Simulation summary

SrPbSSe (R3m)
functional: hybrid DFT (HSE06)
computed E_gap: 2.30 eV